Simulation summary

Crystal & Symmetry & Case & Theory & Remark & Result \\
\hline
La$_2$Rh$_3$Zn intermetallic & P6$_3$/mmc & (10-10) face, 9.6 Å thick & r2SCAN+SOC & doubtful: it includes the strain energy of another functional's geometry & surface energy σ 1.3 J m-2 \\
cesium lithium chloride (CsLiCl$_2$) & P4/nmm & Br$_\text{Cl}$ defect (6-fold site), on 1 of 16 sublattice sites & TPSSh & - & calculated widest band gap in the vicinity of the Fermi level 6.388 eV; calculated ε(lowest unoccupied) − ε(highest occupied) 6.388 eV \\
As2 Se3 & C2/m & W$_\text{As}$ defect (3-fold site), on 1 of 12 sublattice sites & TPSS & - & net μ$_{spin}$ per cell 3 μ_B; maximum spin magnetic moment on a single atom 1.667 μ_B \\
lanthanum gold copper silicide (La$_2$AuCu$_4$Si$_3$) & C222 & Ge$_\text{Si}$ defect (5-fold site), on 1 of 9 sublattice sites & HSE06 & - & electronic DOS in a window of about ±0.4 eV centered on the Fermi energy 0.318 states/eV per atom \\
Fe5Al8 & I-43m & Pd substituting for Fe (12-fold site), 1 in 10 & HSE06 & doubtful & ΔE$_{sub}$ -1.2 eV \\
SrPd2InSi & P4/nmm & - & PBEsol & - & electronic DOS in a window of about ±0.2 eV centered on the Fermi energy 0.561 states/eV per atom \\
Mg$_{14}$NbCu intermetallic & P-6m2 & V$_\text{Mg}^{0}$ defect (next to 10 Mg and 2 Nb), cell size N$_{atoms}$ = 48 & r2SCAN & - & electronic DOS in a window of about ±0.4 eV centered on the Fermi energy 0.449 states/eV per atom \\
manganese sulfide (MnS$_2$) & - & V$_\text{Mn}^{0}$ defect in a sheet, 36-atom supercell, Mn-rich conditions & LDA & doubtful: it includes the strain energy of another functional's geometry & ΔE$_f$ 4.2 eV \\
Sc$_3$Pt$_4$In intermetallic & R-3m & V$_\text{Sc}^{0}$ defect (14-fold site), supercell size: 32 atoms, reference: pure elements & HSE06 & doubtful: it includes the strain energy of another functional's geometry & ΔE$_f$ 3.6 eV \\
Sr5Ca2 & C2/m & (010) surface, 8.7 Å film & PBEsol & - & surface energy σ 0.4 J m-2 \\
2H delafossite CuAlO$_2$ & - & Sc$_\text{Cu}$ defect, on 1 of 8 sublattice sites & HSE06 & doubtful: it includes the strain energy of another functional's geometry & ΔE$_{sub}$ -0.5 eV \\
Ca$_2$Zn$_7$Al intermetallic & P-4m2 & Ca$_\text{i}^{0}$ defect, supercell size: 30 atoms, reference: pure elements & LDA & doubtful: it includes the strain energy of another functional's geometry & ΔE$_f$ 0.8 eV \\
MnGa$_{12}$ intermetallic & Im-3 & Fe$_\text{Mn}$ defect, on 1 of 4 sublattice sites & r2SCAN & - & electronic DOS in a window of about ±0.4 eV centered on the Fermi energy 0.382 states/eV per atom; spin polarisation of the electronic states near the Fermi level -16.64 %; net μ$_{spin}$ per cell 10.84 μ_B; maximum spin magnetic moment on a single atom 3.462 μ_B \\
Sc$_4$Pt$_2$NiZn intermetallic & R-3m & Ta$_\text{Sc}$ defect (14-fold site), on 1 of 16 sublattice sites & HSE06 & - & ΔE$_{sub}$ 1.5 eV \\
L12 PdCu$_3$ & - & Fe$_\text{Cu}$ defect, on 1 of 24 sublattice sites & HSE06 & doubtful: it includes the strain energy of another functional's geometry & ΔE$_{sub}$ -0.1 eV \\
MoMnGaC & P63mc & N substituting for C, 1 in 8 & r2SCAN & - & electronic DOS in a window of about ±0.4 eV centered on the Fermi energy 0.478 states/eV per atom; spin polarisation of the electronic states near the Fermi level -7.64 %; net μ$_{spin}$ per cell 20.83 μ_B; maximum spin magnetic moment on a single atom 3.166 μ_B \\
IrNi$_2$ intermetallic & I4/mmm & (0 0 1) face, 10.3 Å thick & PBEsol & - & surface energy σ 2.4 J m-2 \\
Ti$_2$CuAlPt intermetallic & Amm2 & - & PET-OMat-S (machine-learned potential) & doubtful: the cell and its end members may not have kept one structure & formation energy referenced to the I4mm phases of Ti$_2$CuAl$_2$ and Ti$_2$CuPt$_2$ -48.04 meV/atom \\
Ru$_2$Ir intermetallic & P-3m1 & (10-10) face, 4.7 Å thick & r2SCAN & - & nearest-neighbor distance averaged over all atoms 2.586 Å; separation of the film's two opposite outermost atomic planes 2.898 Å; minimum interatomic distance 2.564 Å \\
Mg2Zn3SSe4 & R3m & (11-20) surface, 4.0 Å film & HISS & doubtful: it includes the strain energy of another functional's geometry & surface energy σ 0.4 J m-2 \\
TiNbSi2As2 & P4mm & neutral Nb-on-Ti antisite, 24-atom cell, from the pure elements & rev-vdW-DF2 & doubtful: it includes the strain energy of another functional's geometry & ΔE$_f$ 0.2 eV \\
Hg1 K2 Se1 Te1 (0 1 0) surface & P2$_1$/m & 9.1 Å thick & HSE06 & - & electron affinity 2.5 eV \\
scandium bismuth aluminum oxide (ScBi$_2$AlO$_6$) & P2$_1$/c & (0 1 0) face, 8.4 Å thick & HISS & - & electron affinity 2.8 eV \\
La1 P2 Sb1 & Cm & Sr$_\text{La}$ defect, on 1 of 9 sublattice sites & PET-OMat-S+D3(BJ) (machine-learned potential) & - & ΔE$_{sub}$ 1.3 eV \\